{"formula": "monoclinic ordered Mg0.25Cd0.25Zn0.375Hg0.125Te", "sg": "Cm, monoclinic", "xc": "r2SCAN", "volumetric mass density [g/cm³]": 5.437, "mean nearest-neighbour (NN) spacing [Å]": 2.706, "lattice parameter a [Å]": 12.79, "b lattice parameter [Å]": 8.992, "lattice constant c [Å]": 8.984, "∠(a, c) of the conventional cell [°]": 90.04}
{"formula": "MgScZr6Si8", "sg": "C2", "xc": "PBE", "volumetric mass density [g/cm³]": 4.908, "mean nearest-neighbour (NN) spacing [Å]": 2.589, "lattice parameter a [Å]": 8.420, "b lattice parameter [Å]": 9.927, "lattice constant c [Å]": 7.648, "∠(a, c) of the conventional cell [°]": 117.1}
{"formula": "monoclinic ordered AlAs0.5P0.5", "sg": "P21/m, monoclinic", "xc": "PBE", "volumetric mass density [g/cm³]": 2.889, "mean nearest-neighbour (NN) spacing [Å]": 2.391, "lattice parameter a [Å]": 6.887, "b lattice parameter [Å]": 3.975, "lattice constant c [Å]": 7.093, "∠(a, c) of the conventional cell [°]": 108.9}
{"formula": "monoclinic Na3Li3CdBr8", "sg": "C2/m, monoclinic", "xc": "PBEsol", "volumetric mass density [g/cm³]": 3.778, "mean nearest-neighbour (NN) spacing [Å]": 2.797, "lattice parameter a [Å]": 11.39, "b lattice parameter [Å]": 11.40, "lattice constant c [Å]": 7.976, "∠(a, c) of the conventional cell [°]": 134.4}
{"formula": "K2AlInTe4", "sg": "I-42m", "xc": "PBEsol", "volumetric mass density [g/cm³]": 4.722, "mean nearest-neighbour (NN) spacing [Å]": 2.901, "lattice parameter a [Å]": 8.512, "lattice constant c [Å]": 7.089, "average distance between In and its 4 nearest neighbours [Å]": 2.807, "average distance between Al and its 4 nearest neighbours [Å]": 2.662}
{"formula": "rhombohedral ordered Ga0.5Al0.5Sb0.25As0.75", "sg": "R3m, rhombohedral", "xc": "PBE", "volumetric mass density [g/cm³]": 4.436, "mean nearest-neighbour (NN) spacing [Å]": 2.507, "lattice parameter a [Å]": 4.162, "lattice constant c [Å]": 40.43, "average distance between Sb and its 4 nearest neighbours [Å]": 2.629, "average distance between As and its 4 nearest neighbours [Å]": 2.514}
{"formula": "L12 Fe3Ni", "sg": "Pm-3m", "xc": "PBE", "volumetric mass density [g/cm³]": 8.099, "mean nearest-neighbour (NN) spacing [Å]": 2.541, "lattice parameter a [Å]": 3.593, "average distance between Ni and its 12 nearest neighbours [Å]": 2.541, "average distance between Fe and its 12 nearest neighbours [Å]": 2.541}
{"formula": "In3AlN4", "sg": "Pm", "xc": "PBEsol", "volumetric mass density [g/cm³]": 6.322, "mean nearest-neighbour (NN) spacing [Å]": 2.019, "lattice parameter a [Å]": 5.541, "b lattice parameter [Å]": 3.408, "lattice constant c [Å]": 5.945, "∠(a, c) of the conventional cell [°]": 90.24}